Simulation summary

Q: What does hybrid DFT (HSE06) give for monoclinic CaPd₂I₆ (C2/m, no. 12)?
A: The calculated least direct gap is 1.18 eV.

Task: estimate the DFT (r2SCAN) result for orthorhombic CaBiO₂Cl (Cmcm, no. 63).
Answer: calculated least direct gap 4.21 eV

Q: What does HSE06+D3 give for orthorhombic BaCdS₂ (Pnma, no. 62)?
A: The calculated least direct gap is 2.72 eV, the density is 5.13 g/cm³ and the energy above competing phases is 9 meV/atom.

Task: estimate the DFT (r2SCAN) result for rhombohedral Rb₃YF₆ (R3̄, no. 148).
Answer: calculated least direct gap 7.14 eV

Task: estimate the DFT (r2SCAN) result for SnWO4 (Cc).
Answer: calculated least direct gap 3.34 eV
Experiment gives SnWO4 (β, cubic, P213) a band gap of 2.6 eV.

Q: What does hybrid DFT (HSE06) give for orthorhombic LaAcO₂Te (Cmcm, no. 63)?
A: The calculated least direct gap is 3.07 eV, the density is 7.45 g/cm³ and the energy above competing phases is 1 meV/atom.

Task: estimate the r²SCAN+D4 result for Nb2NClF6 (Pma2).
Answer: calculated least direct gap 1.94 eV

Q: What does hybrid DFT (HSE06) give for rhombohedral Mn₂SeS (R3̄m, no. 166)?
A: The calculated least direct gap is 3.15 eV.

Task: estimate the DFT-PBEsol result for orthorhombic LuBiMoO₆ (Pca2₁, no. 29).
Answer: calculated least direct gap 2.19 eV and calculated band gap with spin-orbit coupling 2.03 eV

Task: estimate the hybrid DFT (HSE06) result for tetragonal FrLaO₂ (P4/nmm, no. 129).
Answer: calculated least direct gap 3.80 eV, calculated band gap with spin-orbit coupling 3.65 eV, density 6.49 g/cm³ and energy above competing phases 16 meV/atom

Q: What does hybrid DFT (HSE06) give for monoclinic Li₂SnO₂ (C2/c, no. 15)?
A: The calculated least direct gap is 2.27 eV.

Q: What does hybrid DFT (HSE06) give for cubic HeCs₂PdI₆ (Fm3̄m, no. 225)?
A: The calculated least direct gap is 1.10 eV.

Task: estimate the hybrid DFT (HSE06) result for monoclinic Mo₂Sb₃BO₁₂ (C2/c, no. 15).
Answer: calculated least direct gap 3.50 eV

Q: What does hybrid DFT (HSE06) give for tetragonal YAgSe₂ (P4̄2₁m, no. 113)?
A: The calculated least direct gap is 1.83 eV.

Q: What does hybrid DFT (HSE06) give for tetragonal CsNaCdSe₂ (I4̄m2, no. 119)?
A: The calculated least direct gap is 2.25 eV.

Q: What does hybrid DFT (HSE06) give for monoclinic Rb₆Cd₈O₁₁ (C2/c, no. 15)?
A: The calculated least direct gap is 2.11 eV.

Q: What does hybrid DFT (HSE06) give for trigonal CsKPdC₂ (P3m1, no. 156)?
A: The calculated least direct gap is 2.47 eV.

Task: estimate the hybrid DFT (HSE06) result for triclinic CaHgCl₄ (P1̄, no. 2).
Answer: calculated least direct gap 4.19 eV

Task: estimate the hybrid DFT (HSE06) result for orthorhombic TlCdCl₃ (Pnma, no. 62).
Answer: calculated least direct gap 4.30 eV and calculated band gap with spin-orbit coupling 3.75 eV

Q: What does DFT (r2SCAN) give for triclinic K₂SnH₂S₃ (P1, no. 1)?
A: The calculated least direct gap is 2.74 eV.

Task: estimate the hybrid DFT (HSE06) result for monoclinic BaNb₂O₃N₂ (C2/m, no. 12).
Answer: calculated least direct gap 1.58 eV

Q: What does hybrid DFT (HSE06) give for cubic K₂NiF₆ (Fm3̄m, no. 225)?
A: The calculated least direct gap is 4.59 eV.

Q: What does HSE06+D3 give for MgSb2Po2I4 (P3m1)?
A: The calculated least direct gap is 1.01 eV and the density is 6.39 g/cm³.

Task: estimate the r²SCAN+rVV10 result for NaAlTe2 (I4/mcm).
Answer: calculated least direct gap 1.73 eV